DFT results

1. monoclinic ordered AlP₀.₆₂₅As₀.₃₇₅ in Pm: DFT (PBEsol) (remark: doubtful: it includes the strain energy of another functional's geometry) formation energy from the elements -0.51 eV atom⁻¹
2. Ba2S3 in I41md: vdW-DF-cx electron effective mass m* 0.60 m₀